{"compound": "single Ta dopant in HfO2 at a relative chemical potential Δμ(O) of −1 eV", "method": "VASP (PBEsol, Makov-Payne)", "remark": "Fermi level 2 eV below the conduction edge", "formation energy [eV]": 0.453}